Within transition-state theory on r²SCAN+rVV10 (no better than guessing on published processes), the initial uptake of tricarbonyl(1,3-cyclohexadiene)ruthenium after the inhibitor (dimethylamino)trimethylsilane (100 Pa; a layer with a one-molecule gap in each cell wherever it stays) on bare TiN(100) vs. amorphous SiO2 (4.1 OH nm⁻²) (precursor at 10 Pa) (remark: this method missed its lab check on sticking probabilities; first steps on ideal surfaces, not a film's selectivity; one patch of a glass that a learned potential made; the limits are for a further step that takes 1 s or no time; the slab has a lower form; this approach missed its lab check on selectivity; uptake on SiO2 is rough; uptake on TiN(100) may be too high) is found to have a lower bound on log10 of the TiN(100):SiO2 uptake-rate ratio at 150 °C of 16.8, a lower bound on log10 of the TiN(100):SiO2 uptake-rate ratio at 250 °C of 13.3, an upper bound on log10(r_TiN(100)/r_SiO2) at 150 °C of 19.4 and an upper bound on log10(r_TiN(100)/r_SiO2) at 250 °C of 19.6.